DFT results

Q: What does vdW-DF2 give for CoTeBr in P3m1?
A: The lowest q = 0 optical phonon frequency ν_opt (minus sign if imaginary) is 87.36 cm⁻¹.

Q: What does DFT-HSE06 give for Sc4Ag2CuAl in R-3m?
A: The lowest q = 0 optical phonon frequency ν_opt (minus sign if imaginary) is 63.79 cm⁻¹.